Calculated properties

## hexagonal FeGe(10-11) slab (P6/mmm), film 10.6 angstroms in thickness
DFT (LDA) results
workfunction: 4.98 eV

## Ti4Fe5Ga(110) slab (P4/mmm), film 6.2 angstroms in thickness
r2SCAN+rVV10 results
remark: doubtful
workfunction: 4.60 eV

## NbMo4 (I4/m), (100) surface, 10.6 Å film
hybrid DFT (HSE06) results
workfunction: 4.21 eV

## Ni2CuAl4(11-20) slab (R-3m), film 10.1 angstroms in thickness
optB88-vdW results
workfunction: 4.54 eV

## Y2HfGa2(100) slab (P4/mbm), film 18.2 angstroms in thickness
HSE12s results
workfunction: 3.20 eV

## Sc2CoSiGe(010) slab (C2/m), film 7.8 angstroms in thickness
r2SCAN+rVV10 results
workfunction: 4.20 eV

## Nb4V2C3(10-10) slab (P31m), film 4.6 angstroms in thickness
hybrid DFT (HSE06) results
workfunction: 3.32 eV

## La3CSb(10-10) slab (P6_3/mmc), film 12.1 angstroms in thickness
DFT (PBEsol) results
workfunction: 3.05 eV

## Ta3Mo(101) slab (P4/nmm), film 9.4 angstroms in thickness
DFT (r2SCAN) results
workfunction: 3.70 eV

## TiRuFeGe (F-43m), (110) surface, 4.2 Å film
DFT (PBEsol) results
remark: doubtful
workfunction: 4.30 eV

## ScZr4N5(110) slab (I4/m), film 5.1 angstroms in thickness
hybrid DFT (HSE06) results
remark: doubtful
workfunction: 2.20 eV

## CoPt3, thin (111)-oriented layer, roughly 11 angstroms thick
hybrid DFT (HSE06) results
workfunction: 5.27 eV